DFT results

Within unimolecular rate theory on PBE0-D3(BJ), gaseous CH2CCHCCH (at 10 Pa with 100 Pa N2 as the bath gas) (remark: the same calculation in ωB97M-V missed its lab check on main-group rates; faster routes may be missing) is found to have a log10 of an upper bound on the total one-step unimolecular decomposition rate in s⁻¹ at 100 °C of -29.1, a log10 of an upper bound on the total one-step unimolecular decomposition rate in s⁻¹ at 200 °C of -19.4, a log10 of an upper bound on the total one-step unimolecular decomposition rate in s⁻¹ at 300 °C of -13.1, a log10 of an upper bound on the total one-step unimolecular decomposition rate in s⁻¹ at 400 °C of -8.7 and a lower-limit temperature for total one-step unimolecular decomposition at 0.01 s⁻¹ of 640 °C. Within unimolecular rate theory on ωB97M-V//PBE0-D3(BJ), gaseous NH2CH2CH2NH2 (at 10 Pa with 100 Pa N2 as the bath gas) (remark: this method missed its lab check on main-group rates) is found to have a log10 of an upper bound on the total one-step unimolecular decomposition rate in s⁻¹ at 100 °C of -24.1, a log10 of an upper bound on the total one-step unimolecular decomposition rate in s⁻¹ at 200 °C of -15.0, a log10 of an upper bound on the total one-step unimolecular decomposition rate in s⁻¹ at 300 °C of -9.0, a log10 of an upper bound on the total one-step unimolecular decomposition rate in s⁻¹ at 400 °C of -4.9 and a lower-limit temperature for total one-step unimolecular decomposition at 0.01 s⁻¹ of 505 °C. Within unimolecular rate theory on r2SCAN-D4//PBE0-D3(BJ), gaseous CH3CH(CH3)NCHCH3 (at 10 Pa with 100 Pa N2 as the bath gas) (remark: the same calculation in ωB97M-V missed its lab check on main-group rates; faster routes may be missing) is found to have a log10 of an upper bound on the total one-step unimolecular decomposition rate in s⁻¹ at 100 °C of -18.2, a log10 of an upper bound on the total one-step unimolecular decomposition rate in s⁻¹ at 200 °C of -10.1, a log10 of an upper bound on the total one-step unimolecular decomposition rate in s⁻¹ at 300 °C of -4.8, a log10 of an upper bound on the total one-step unimolecular decomposition rate in s⁻¹ at 400 °C of -1.1 and a lower-limit temperature for total one-step unimolecular decomposition at 0.01 s⁻¹ of 370 °C. Within unimolecular rate theory on ωB97M(2)//PBE0-D3(BJ), gaseous Al(CH3)F2 (at 10 Pa with 100 Pa N2 as the bath gas) (remark: the same calculation in ωB97M-V missed its lab check on main-group rates) is found to have a log10 of an upper bound on the total one-step unimolecular decomposition rate in s⁻¹ at 100 °C of -32.1, a log10 of an upper bound on the total one-step unimolecular decomposition rate in s⁻¹ at 200 °C of -21.6, a log10 of an upper bound on the total one-step unimolecular decomposition rate in s⁻¹ at 300 °C of -15.0, a log10 of an upper bound on the total one-step unimolecular decomposition rate in s⁻¹ at 400 °C of -10.4 and a lower-limit temperature for total one-step unimolecular decomposition at 0.01 s⁻¹ of 755 °C.